When orthorhombic Ti2RhGa (space group Cmmm, orthorhombic) is calculated with r²SCAN, the Ga 4p electron count per atom (filled states) is 2.6 and the centroid of the occupied Ga 4p PDOS (E_F = 0) is -3.02 eV. We ran r²SCAN on triclinic Ba4CuIr2O9 (space group P1, triclinic) and found that its effective mass of holes at an angle of 12° to [111] is 8.5 mₑ, its hole mass 26° off the bc-plane normal is 13 mₑ and its effective mass of holes at an angle of 19° to [1−11] is 16 mₑ. We ran r²SCAN on monoclinic vanadium dioxyfluoride (space group Cc, monoclinic) and found that its V 3d electron count per atom (filled states) is 2.8, its VBM-referenced center of mass of the occupied V 3d partial DOS is -3.48 eV, its O 2p electron count per atom (filled states) is 4.6, its VBM-referenced center of mass of the occupied O 2p partial DOS is -2.33 eV, its F 2p electron count per atom (filled states) is 5.5 and its VBM-referenced center of mass of the occupied F 2p partial DOS is -3.89 eV. We ran r²SCAN on orthorhombic Y4Ni3Ge (space group Pmm2, orthorhombic) and found that its average Bader charge of Y is 1.54 e, its average Bader charge of Ni is -1.48 e and its average Bader charge of Ge is -1.70 e. We ran r²SCAN on tetragonal NbZnGa2 (space group P4/mmm, tetragonal) and found that its ε_2 at 0.5 eV excluding the intraband (Drude) term is 42, its ε_2 at 0.75 eV excluding the intraband (Drude) term is 23, its ε_2 at 1 eV excluding the intraband (Drude) term is 17, its ε_2 at 1.25 eV excluding the intraband (Drude) term is 19, its ε_2 at 1.5 eV excluding the intraband (Drude) term is 16 and its ε_2 at 2 eV excluding the intraband (Drude) term is 16. When monoclinic BaAs2S4 (space group Cc, monoclinic) is calculated with r²SCAN+rVV10, the principal EFG component V_zz at the Ba site is 5.48 ×10²¹ V/m², the barium electric field gradient (EFG) asymmetry parameter is 0.97, the modulus of the barium nuclear quadrupole coupling e²Qq/h is 31.3 MHz and the highest nuclear quadrupole resonance frequency of barium is 17.9 MHz. We ran r²SCAN on tetragonal GdZnAsO (space group P4/nmm, tetragonal) and found that its band gap pressure coefficient is -0.6 meV/GPa, its calculated volume deformation potential of the band gap a_V is 0.05 eV, its calculated slope of the minimum direct gap vs. ln(V/V_0) is 0.05 eV, its volume dependence of the magnetic moment, ∂ln m/∂ln V is 0.01 and its incompressibility K is 79.2 GPa. When orthorhombic La2Co2Cu (space group Immm, orthorhombic) is calculated with r²SCAN, the stiffness matrix element C44 is 12.5 GPa, the stiffness matrix element C55 is 11.0 GPa and the stiffness matrix element C66 is 27.2 GPa.